First-principles data

4H-silicon carbide, Mg_Si, 4H polytype, charge +1, C3v symmetry, local vibrational mode: the highest of 3, mostly of atoms other than the defect's Mg, 2-fold degenerate, in a phonon gap by RPBE at r2SCAN's lattice (remark: its lab check passed, but had no case like this) => harmonic wavenumber 658 cm-1